Simulation summary

methylated amorphous SiO2 (a model of SiOCH), with 2.8 Si-CH3 and 1.4 OH per nm², reaction O-H* + benzaldehyde → O-(benzaldehyde·H)*, 1.45 nm² cell by r2SCAN+rVV10 (remark: one patch of a glass that a learned potential made; the slab may have a lower form) → Bader charge of the reacting H atom at the transition state 0.66 e, Bader charge of the reacting C atom at the transition state 0.85 e
OH-terminated amorphous TiO<sub>2</sub> (4.1 OH nm⁻²), reaction O-H* + MoO2Cl2 → O-MoO2Cl* + HCl at a full inhibitor layer of aniline (bound by aniline + OH* → C6H6N* + H2O; 2.7 per nm²), 1.46 nm² cell by r2SCAN+rVV10 (remark: one patch of a glass that a learned potential made) → Bader charge of the reacting H atom at the transition state 0.47 e, Bader charge of the reacting Mo atom at the transition state 2.57 e, Bader charge of the reacting Cl atom at the transition state -0.52 e
bare (10-10) surface of wurtzite ZnO, etch step *OH + *OH → *O + H2O(g) (H2O forming from OH and a neighbouring OH; once the site has reacted with 2 HCl), 1.34 nm² cell by r2SCAN+rVV10 → Bader charge of the reacting H atom at the transition state 0.62 e
hydroxylated MgO(111), with 13.1 bridging OH per nm², reaction O-H* + MgCp2 → O-Mg(C5H5)* + CpH (first ligand exchange), 0.91 nm² cell by r2SCAN+rVV10 (remark: crowded by its periodic images) → Bader charge of the reacting H atom at the transition state 0.37 e, Bader charge of the reacting Mg atom at the transition state 1.73 e